Simulation summary

HSE06 run on BO3RbSr (P2_13, No. 198) finished: calculated E_g (direct) = 4.72 eV, calculated band gap with SOC = 4.72 eV